Simulation summary

crystal & case & theory & remark & result \\
\hline
adsorbed HI on the ruthenium (0001) surface already bearing 1.9 methylcyclopentadienyl groups per square nanometer & 1.59 nm² cell & rev-vdW-DF2 & this method missed its lab check on clean surfaces & Ead (negative = bound) -0.79 eV \\
SiH3CH3 at Si-terminated WSi2(112) (tetragonal polymorph) precovered by 4.8 CH3 per nm² & 1.24 nm² cell & rev-vdW-DF2 & this method missed its lab check on clean surfaces & Ead (negative = bound) -0.22 eV; coverage-induced change in adsorption energy from the clean surface (positive if weaker) 0.09 eV \\
aniline adsorbed on bare α-Al2O3(1-102) & coverage 0.82 per nm², intact & RPBE-D3//r2SCAN+rVV10 & - & energy of adsorption, negative when adsorption is favorable -1.77 eV \\
Al(CH3)3 adsorbed on Mo(321) already carrying 6.3 Br adatoms per square nanometre & 1.11 nm² cell & r2SCAN+rVV10//rev-vdW-DF2 & the same calculation in rev-vdW-DF2 missed its lab check on clean surfaces; an adsorbed state may be short-lived & Ead (negative = bound) -1.02 eV; coverage-induced change in adsorption energy from the clean surface (positive if weaker) 1.82 eV \\
Si2Cl6 adsorbed on Co/Si-terminated CoSi(100) precovered with 0.6 iPr-dad per nm² & 1.56 nm² cell, iPr-dad: 1,4-diisopropyl-1,4-diazabutadiene & optB88-vdW//rev-vdW-DF2 & the same calculation in rev-vdW-DF2 missed its lab check on clean surfaces; an adsorbed state may be short-lived & Ead (negative = bound) -1.80 eV \\
CO* on Ir(100) & - & r2SCAN+rVV10//rev-vdW-DF2 & the same calculation in rev-vdW-DF2 missed its lab check & Ead (negative = bound) -2.48 eV; formation energy relative to CH4(g), H2O(g) and H2(g) 0.59 eV \\
enolic hexafluoroacetylacetone on pristine GaN(10-10) & coverage 1.01 per nm², intact & HSE06-D3//r2SCAN+rVV10 & not checked against measurements; at best metastable, as a reacted form is lower in r2SCAN+rVV10 & energy of adsorption, negative when adsorption is favorable -2.82 eV \\
C2H6 on hydroxylated bixbyite In2O3(111) with 3.4 bridging OH per nm² & coverage 0.56 per nm², intact & RPBE-D3//r2SCAN+rVV10 & not checked against measurements & energy of adsorption, negative when adsorption is favorable -0.31 eV \\